Q: What does WC give for AlB2-type holmium diboride (+2% biaxial strain in the (0001) plane)?
A: The mean Fermi velocity is 0.487 10⁵ m/s and the largest spin moment on one atom is 3.782 μB.

Q: What does DFT-PBE give for Ta₂CaSrO₆ [P4/mmm, tetragonal]?
A: The formation energy is -2.8 eV/atom.

Task: estimate the DFT (r2SCAN) result for Hg₃Sb [Pmmm, orthorhombic].
Answer: volume 26 Å³/atom

Task: estimate the DFT (LDA) result for Ga2AsCl [Pmn21] (+2.25% shear strain between [001] and [010]).
Answer: density of states within about 0.2 eV of the Fermi level 0.059 states/eV per atom, energy relative to the unstrained cell 1.496 meV/atom and shear stress 0.706 GPa

Task: estimate the SevenNet-0 (machine-learned potential) result for Hf₂BiKO₆ [Pmm2, orthorhombic] (+3% uniaxial strain along [010]).
Answer: volume 15 Å³/atom

Q: What does DFT-PBEsol give for ScAl5N6 [R3]?
A: The volume is 11 Å³/atom.

Q: What does DFT-PBEsol give for NbInC₂ [P6₃mc, hexagonal] (remark: doubtful)?
A: The mean electron effective mass is 0.59 m_e.

Task: estimate the DFT-PBEsol result for Ni₂Pd₂SiGe₃ [Pm, monoclinic].
Answer: volume 14 Å³/atom

Task: estimate the optB88-vdW result for TaWSe₂Te₂ [P3m1, trigonal].
Answer: density of states within about 0.2 eV of the Fermi level 0.507 states/eV per atom

Q: What does rigid-ion Morse (force field) give for BaSr2Zr3O9 [Cmmm]?
A: The lowest optical phonon at the zone centre (negative if imaginary) is 70.98 cm⁻¹.

Task: estimate the PET-OMAD-S+D3(BJ) (machine-learned potential) result for CrWO₆ [Pm, monoclinic] (remark: without LO-TO splitting).
Answer: highest zone-center phonon frequency 1050 cm-1

Task: estimate the SevenNet-l3i5 (machine-learned potential) result for ScAuSSe [R3m, rhombohedral] (remark: doubtful: it relaxed to a cell whose proportions differ from the given one's by over 8%).
Answer: elastic constant C44 2.30 GPa